r2SCAN meta-GGA gives Hf4N3 (space group R-3m) a rigidity modulus of 151 GPa and an E-modulus of 374 GPa.
r2SCAN+rVV10 predicts that the (102) surface of AgCuInAlTe4 (space group I-4) has a surface energy per unit area of 0.5 J/m².
r2SCAN meta-GGA gives CaZnOS (space group P63mc) a hydrogenic donor ionization energy ED of 44.5 meV, an effective donor Bohr radius aD of 15.7 Å and a static dielectric constant for point-charge screening of 10.3.
G₀W₀@r2SCAN gives calcium ferrite-type CaAl2O4 (space group Pnma) a calculated Eg (G0W0) of 8.36 eV.
r2SCAN meta-GGA gives Fe2MnAl (space group I4/mmm, tetragonal) an E_surf for the lowest-energy termination of the most easily formed face of 1.83 J/m² and a work function ϕ of the energetically favoured termination of the easiest-to-form crystal face of 4.21 eV.
r2SCAN meta-GGA gives Sc8ZrN6 (space group C2/m, monoclinic) a rigidity modulus of 100 GPa and an E-modulus of 242 GPa.
r2SCAN meta-GGA gives the dilute limit of Cu doping in Hf8C4N (space group R-3m, rhombohedral) an enthalpy of solution of Cu of 1.67 eV, a ΔH_sol(Cu) at saturation of 2.20 eV, a ΔV_rel(Cu) of 9.8 Å³ and a heat of solution at saturation minus that from the element of 0.54 eV.
r2SCAN+rVV10 predicts that IrSb (space group P63/mmc) has a heat of formation of -0.2 eV per atom.
r2SCAN meta-GGA predicts that the (111) surface plane of Mg8Pt4B (space group Fd-3m, cubic) has a work function φ of 3.2 eV.
r2SCAN meta-GGA predicts that Ta4Mo3Fe (space group Pmmm, orthorhombic) has a heat of formation of -0.1 eV per atom.
r2SCAN+rVV10 predicts that the (100) surface of La2AlGe2 (space group C2/c) has a work function φ of 2.9 eV.
HSE06 with spin-orbit coupling where it matters, averaged at 300 K, over all directions gives HgZn4S5 (space group R3m, rhombohedral) an average effective mass of holes with the HSE06 hybrid functional of 1.63 m_e.